Calculated properties

ZrTiSn in I4/mmm, #139, (100) surface, 4.0 Å thick film; hybrid DFT (HSE06) (remark: doubtful); maximum local spin moment: 1.198 Bohr magnetons
NbV3Cr2Co2 in I4mm, #107; PBEsol+DMFT; maximum PM-phase persistent d-shell moment: 0.495 Bohr magnetons; max. instantaneous d moment: 1.907 Bohr magnetons; quasi-particle mass in units of the bare band mass: 1.545
Pb5SnS5Se in Pm, #6, neutral vacancy on the sulfur sublattice (V_S) (site 3 of 5), supercell size: 24 atoms, reference: pure elements; hybrid DFT (HSE06) (remark: doubtful: it includes the strain energy of another functional's geometry); E_f: 2.12 eV
TaAu5 in P4/mmm; DFT (PBEsol); density of electronic states g(E) within roughly 0.2 eV on either side of the Fermi level: 0.478 states/eV per atom; VRH shear modulus G: 40.54 GPa; Hill-averaged Young's modulus: 113.3 GPa; C11: 237.5 GPa; C12: 146.5 GPa; C13: 168.2 GPa
PrCoGe3 in I4mm, #107; hybrid DFT (HSE06); calculated bandgap energy: 0.00 eV
SiAs2, neutral vacancy on the silicon sublattice (V_Si) (site 1 of 2) in a sheet, supercell of 48 atoms; HISS; electron affinity: 4.66 eV
In2GaN3 in P-4m2, Si substituting for In (site 3 of 3), 1 in 16; DFT (r2SCAN); lattice parameter a: 3.387 angstrom; unit-cell edge length c: 14.47 angstrom; ⟨dNN⟩ (dopant site, 4-fold coordination): 1.792 angstrom; per-atom volume change ΔV/V0: -1.800 %
BaAl2Ge2 in I4/mmm, #139, (100) surface, 6.4 Å thick film; DFT (PBEsol); surface energy per unit area: 0.83 J/m²
Ba4NaAgLi2Te4F4 in I-42m; DFT-LDA (remark: doubtful: it includes the strain energy of another functional's geometry); enthalpy of mixing ΔH_mix from the P-4m2 end members Ba2AgLiTe2F2 and Ba2NaLiTe2F2: 2.844 meV per atom
ordered Mo0.25W0.75O3 in Cm, #8; r²SCAN+rVV10; E_form: -2.22 eV/atom
MgPbBr4 in P2/m, #10, sheet, layer number N = 1; TASK; electron affinity: 2.52 eV
Mn2CoAl3 in P4/mmm, #123, neutral vacancy on the cobalt sublattice (V_Co), supercell size: 24 atoms, reference: pure elements; SevenNet-l3i5 (machine-learned potential); E_f: 1.35 eV
La2Sn2O7 in Fd-3m; hybrid DFT (HSE06); calculated width of the largest electronic gap close to EF: 4.424 eV; calculated energy separation between the highest filled and lowest empty states: 4.424 eV; vs experimental value: band gap = 4.3 eV (pyrochlore)
α-Ti2O3, aluminum substitutional on titanium (Al_Ti), site fraction 1/16; PBEsol+DMFT; maximum PM-phase persistent d-shell moment: 0.402 Bohr magnetons; max. instantaneous d moment: 1.430 Bohr magnetons
Co5Ni3Ag2 in P3m1, #156, rhodium substitutional on cobalt (Rh_Co) (site 5 of 5), Rh doping level: 20%; PBEsol+SOC; density of electronic states g(E) within roughly 0.4 eV on either side of the Fermi level: 1.162 states/eV per atom; total magnetic moment per cell: 9.495 Bohr magnetons; maximum local spin moment: 1.842 Bohr magnetons; maximum absolute site-resolved orbital moment m_orb: 0.098 Bohr magnetons
Hf2FeIn in P4/mmm, #123; DFT (r2SCAN); E_form: -0.12 eV/atom